Calculated properties

L12 Ni₃Fe, under 7.5 GPa / MACE-MPA-0 (machine-learned potential) (remark: without LO-TO splitting) / top zone-centre optical mode: 293 1/cm
LiFe2ZnAs2 (space group P4mm) / PBE / lowest zone-center optical phonon frequency (negative if imaginary): 115.7 1/cm